DFT results

crystal	space group	system	method	remark	result
orthorhombic Rb4Br2IClF4	Amm2	using the Cs4Br2IClF4 cell parameters	PBEsol	without LO-TO splitting	highest zone-center phonon 337 cm⁻¹
tetragonal Zr2Ge	I4/mcm	-	r2SCAN	-	volume 20 Å³ per atom
tetragonal AgCo2Hf	P4/mmm	-	BEEF-vdW	-	volume 15 Å³ per atom
Ga3B4P7	I-4m2	at 1.5 GPa	HSE06	-	calculated band gap 1.1 eV
monoclinic SnCu10Ge	C2/m	at a pressure of 6 GPa	PET-OMat-S (machine-learned potential)	-	volume 12 Å³ per atom
hcp iron	-	under biaxial strain of -1.5% in the (11-20) plane	EAM (force field)	-	energy relative to the unstrained cell 1.496 meV/atom; mean in-plane stress, positive in tension -1.274 GPa
Ga2NSb	Pmc21	at 4 GPa	HSE06	-	density of states within about 0.2 eV of the Fermi level 0.122 states/eV per atom
monoclinic Al2CuNi	Cm	-	vdW-DF3-opt2	-	density of states within about 0.2 eV of the Fermi level 0.231 states/eV per atom; mean Fermi velocity 8.409 10⁵ m/s